DFT results

Calculations on monoclinic Cu2HgSiTe3S [No. 8] with r2SCAN yield a V/N of 25.7 Å³ per atom.
Calculations on monoclinic Cu10Hg3Cd2Sn5S20 [No. 5] with r2SCAN yield a V/N of 21.3 Å³ per atom.